hydroxylated (101) face of α-cristobalite SiO2 with 4.9 OH nm⁻² present as single silanols, band of the Hf-O stretch of O bonded to Hf and In (mixed with the bend of OH bonded to Si; one mode per cell) at the reacting site after the step In-O-H* + HfCl4 → In-O-HfCl3* + HCl (earlier: InMe3 binds at O-H and loses Me as CH4, then H2O replaces the grafted group's Me with OH, releasing CH4 (twice)), 1.6 nm² cell
functional: r2SCAN+rVV10
remark: the product may have lower forms
average interatomic distance in the bonds that stretch: 1.860 Å
interatomic force constant along the bond axis, from the Cartesian Hessian: 29.8 eV/Å²
participation of the named motion in the band: 33 %

baddeleyite-type hafnium oxide, C(O)–Lu(Hf) complex, charge +3, on the O site with 3 Hf at 2.04 to 2.14 Å
functional: DFT-r2SCAN
net Bader charge of one oxygen atom located 1.2 Å from the centre of the defect: -1.36 e
net Bader charge of one oxygen atom located 2.0 Å from the centre of the defect: -1.36 e
net Bader charge of one oxygen atom located 2.2 Å from the centre of the defect: -1.35 e
net Bader charge of one hafnium atom located 2.6 Å from the centre of the defect: 2.65 e
average partial charge from Bader analysis of 2 oxygen atoms 2.8 Å away from the defect center: -1.34 e
net Bader charge of one hafnium atom located 2.9 Å from the centre of the defect: 2.64 e